DFT results

When CdGa2O4 (Fd-3m) is measured, the formation enthalpy is -324.1 kcal/mol, or -2.008 eV/atom (298 K). DFT-PBEsol gives cadmium gallate (Imma) an E_form of -1.60 eV per atom.
PET-MAD-S 1.6 (machine-learned potential) gives BrF4Na5 (I4/m) an E_form of -2.64 eV per atom.
DFT-r2SCAN predicts that LiIn4F5 (I4/m) has an E_form of -2.06 eV per atom.
DFT (LDA) gives IrMn3Sc2 (R-3m) (remark: doubtful: it includes the strain energy of another functional's geometry) an E_form of -0.41 eV per atom.
GAM gives Cu4HfMgZn2 (P4/mmm) an E_form of -0.06 eV per atom.
optB86b-vdW gives BiCaLi (I4/mmm) an E_form of -0.73 eV per atom.
DFT-HSE06 gives Cd2HfO6Sn (R3) an E_form of -2.02 eV per atom.
SG4 predicts that F6PbPd (R-3) (remark: doubtful: it includes the strain energy of another functional's geometry) has an E_form of -1.67 eV per atom.
rVV10 gives BiSb3Te6 (Cm) an E_form of -0.13 eV per atom.
BEEF-vdW gives Al2MoPt3 (P4/mmm) an E_form of -0.67 eV per atom.
DFT-r2SCAN gives In2P2Sr (P63/mmc) an E_form of -0.79 eV per atom.
Experiment gives CuS (covellite, P63/mmc) a formation enthalpy of -53.1 kJ/mol, or -0.275 eV/atom (298.15 K). DFT-PBEsol predicts that copper(II) sulfide (F-43m) has an E_form of -0.23 eV per atom.